Crystal	Case	Method	Remark	Quadrupole coupling C_Q of ¹⁷O [MHz]
amorphous form of InGaZnO₄	O atom (bonded to 1 In, 2 Ga and 1 Zn at 1.89 to 2.18 Å), pristine, quenched model 6	HSE06 on r2SCAN geometries	such values missed their lab check; a learned potential made the glass	2.33